DFT results

PbCdSeTe [R3m], (11-20) surface, 4.4 Å film / WC (remark: doubtful: it includes the strain energy of another functional's geometry) / surface energy 0.2 J/m²
Au3Cd2(001) slab [C2/m], t_film = 14.2 Å / PBEsol+D3(BJ) (remark: doubtful: it includes the strain energy of another functional's geometry) / surface energy 1.7 J/m²
MoP(11-20) slab [P6_3/mmc], t_film = 12.9 Å / DFT-r2SCAN / surface energy 1.8 J/m²
costibite CoSbS [Pmn21], (100) surface, 7.2 Å film / DFT-PBE / surface energy 1.0 J/m²
CuPt-ordered Ga2PAs [R3m], (11-20) surface, 4.0 Å film / PBEsol+D3 / surface energy 0.8 J/m²
CoNiGeSi(010) slab [Pmc2_1], t_film = 11.5 Å / SevenNet-l3i5 (machine-learned potential) / surface energy 1.8 J/m²
ordered Zr0.5Ti0.5Si(100) slab [Pmn2_1], t_film = 3.7 Å / rev-vdW-DF2 (remark: doubtful: it includes the strain energy of another functional's geometry) / surface energy 2.1 J/m²
FePd(11-20) slab [R-3m], t_film = 5.4 Å / DFT-PBE / surface energy 1.6 J/m²